intermetallic SrYGa4 (space group #119), Ba-for-Sr substitution, 1 in 5 | r²SCAN | substitution energy: 0.43 eV
Ta2W3C5 (tantalum tungsten carbide) (space group #8), vanadium-for-W substitution (site 2 of 2), 1 in 9 | PET-OMat-S (machine-learned potential) | substitution energy: 0.15 eV
Hf3ZrBi2As2 (hafnium zirconium bismuth arsenide) (space group #156), P-for-As substitution (next to 6 Hf), 1 in 8 | GGA-PBEsol | substitution energy: -0.89 eV
In2Al2PSb3 (space group #6), Sn-for-Sb substitution (site 1 of 3), 1 in 12 | AM05 (remark: doubtful: it includes the strain energy of another functional's geometry) | substitution energy: 0.71 eV
ZnIrF6 (zinc iridium fluoride) (space group #148), Nb-for-Ir substitution, 1 in 4 | r²SCAN (remark: doubtful) | substitution energy: -9.10 eV
arsenic triselenide (As2Se3) (space group #12), Ta-for-As substitution (6-fold site), 1 in 12 | SCAN+rVV10 (remark: doubtful: it includes the strain energy of another functional's geometry) | substitution energy: -0.70 eV
TaW2MoS8 (tantalum tungsten molybdenum sulfide) (space group #8), P-for-S substitution (site 1 of 8), 1 in 32 | r²SCAN+D3(BJ) | substitution energy: 1.93 eV
intermetallic Sc2Pd2Sn (space group #127), Pb-for-Sn substitution, 1 in 6 | optB88-vdW (remark: doubtful: it includes the strain energy of another functional's geometry) | substitution energy: 0.47 eV
FeB-type titanium monosilicide (space group #62), Pt-for-Si substitution, 1 in 16 | HSE | substitution energy: 0.40 eV
intermetallic YRh2Ga2 (space group #67), In-for-Ga substitution (4-fold site), 1 in 12 | GGA-PBEsol | substitution energy: 0.70 eV
NiAs-type SnCu, Au-for-Cu substitution, 1 in 16 | r²SCAN+rVV10 | substitution energy: -0.23 eV
Nb4ZnAlC2 (niobium zinc aluminum carbide) (space group #187), W-for-Nb substitution (site 1 of 2), 1 in 16 | SevenNet-0 (machine-learned potential) | substitution energy: 0.71 eV
Ba2Pd6CuP (barium palladium copper phosphide) (space group #166), Ag-for-Cu substitution, 1 in 4 | r²SCAN | substitution energy: 0.62 eV
InGa5PAs5 (space group #3), O-for-As substitution (site 3 of 3), 1 in 10 | r²SCAN+D4 | substitution energy: -0.51 eV
Nb6Zn7 (space group R-3m), W substituting for Nb (15-fold site), 1 in 24 | HSE | substitution energy: 0.76 eV
Zr4RuAlC2 (zirconium ruthenium aluminum carbide) (space group #187), N-for-C substitution, 1 in 8 | r²SCAN+SOC | substitution energy: -1.95 eV
intermetallic LaNi3Cu2 (space group #191), Co-for-Cu substitution, 1 in 12 | PET-OMat-S (machine-learned potential) | substitution energy: 0.35 eV
lead diselenide (PbSe2) (space group #140), Au-for-Pb substitution, 1 in 8 | GGA-PBEsol (remark: doubtful) | substitution energy: 1.75 eV
Ga5NPAs3 (space group #44), C-for-N substitution, 1 in 5 | HSE (remark: doubtful: it includes the strain energy of another functional's geometry) | substitution energy: 2.16 eV
SiSe2 (space group P21/c), Ru substituting for Si (site 2 of 2), 1 in 8 | rVV10 | substitution energy: 1.78 eV
In4AlAs5 (indium aluminum arsenide) (space group #82), Hg-for-In substitution, 1 in 16 | GGA-PBEsol | substitution energy: 1.10 eV
cubic Laves phase LaAl2 (space group Fd-3m), Sn substituting for Al, 1 in 32 | PET-OMat-S (machine-learned potential) | substitution energy: -0.03 eV
alpha-tungsten, substitutional Bi impurity, 1 in 32 | PET-OMat-S (machine-learned potential) | substitution energy: 3.95 eV
CdZnSeTe (space group #31), Ga-for-Zn substitution, 1 in 8 | GGA-PBEsol | substitution energy: 1.02 eV
full-Heusler HfNi2Sn (space group Fm-3m), Ta substituting for Hf, 1 in 8 | MS0 (remark: doubtful: it includes the strain energy of another functional's geometry) | substitution energy: 1.12 eV
CdGa4Sb4Se (space group #8), S-for-Sb substitution (site 2 of 4), 1 in 12 | PET-OMat-S (machine-learned potential) | substitution energy: -0.27 eV
Cu2AlBSe4 (space group #82), Pb-for-B substitution, 1 in 4 | GGA-PBEsol | substitution energy: 0.90 eV
SrIrZnSn (space group R3m), In substituting for Sn, 1 in 8 | r²SCAN+rVV10 | substitution energy: 0.37 eV
In4Ga2PAs5 (space group #5), Sn-for-In substitution (next to 3 As and 1 P), 1 in 12 | DFT-LDA (remark: doubtful: it includes the strain energy of another functional's geometry) | substitution energy: 0.63 eV
Ba2MgAs2 (space group Cmc21), Cs substituting for Ba (7-fold site), 1 in 12 | HSE | substitution energy: 3.11 eV
Ba5Bi2O2 (space group P4/mmm), As substituting for Bi (12-fold site), 1 in 8 | vdW-DF-C09 (remark: doubtful: it includes the strain energy of another functional's geometry) | substitution energy: 0.11 eV
Ba5Sb4 (barium antimonide) (space group #14), S-for-Sb substitution (7-fold site), 1 in 16 | r²SCAN+rVV10 (remark: doubtful: it includes the strain energy of another functional's geometry) | substitution energy: -1.86 eV